Calculated properties

[r2SCAN+rVV10] triclinic Nb2O4BrCl [P-1]: ρ = 4.54 g cm⁻³, decomposition energy (negative if stable) = 7 meV atom⁻¹, cohesive energy per atom = 5.91 eV per atom
[PET-MAD, by classical dynamics] Pb8Zn3F22 [P-1], element: F, temperature: 800, vacancies: 0: log₁₀ D_tr of F in the defect-free crystal at 800 K (uMLIP-MD, value or upper bound) = -5.68 cm²/s, log₁₀ σ_ion of F (value or upper limit, 800 K, perfect crystal, uMLIP-MD) = -0.36 S/cm
[vdW-DF3-opt2] Ca2CdBr6 [P-31m]: atomic volume = 30.7 Å³/atom
[VASP (PBEsol)] GaSb doped to 10^16.1 cm⁻³ with zinc, grown at 500 °C in 10^−1 bar of hydrogen with the anion chemical potential a fraction 0.2 of the way from the anion-poor to the anion-rich limit, and subsequently annealed at 400 °C (remark: in holes, at the solubility limit): log10 of the doping limit in cm⁻³ = 20.46
[hybrid DFT (HSE06)] trigonal Cs2LiScBr6 [P-3m1]: calculated minimum direct energy gap = 4.45 eV
[r2SCAN+rVV10] cubic HfNiPb(100) surface [F-43m], no spin (remark: may be polar): surface energy = 2.13 J/m2
[DFT (r2SCAN)] Tl4SiO4 [I-4], (110) surface: ionisation potential (IP) with the slab's exchange-correlation functional = 5.11 eV, electron affinity χ at the slab's level of theory = 2.58 eV
[PBE barriers and bonds in kinetic Monte Carlo] homoepitaxial growth of Ag on Ag(100) strained by +2%, at 260 K and a flux of 0.05 ML s⁻¹: log10 of the number of islands per cm² = 12.81, fraction of the seed layer still exposed at 1 ML = 6.02 %